Calculated properties

FePtCu2 intermetallic (I-4m2), (100) facet, d_slab = 5.5 Å by HSE -> magnetic moment per atom 0.95 Bohr magnetons per atom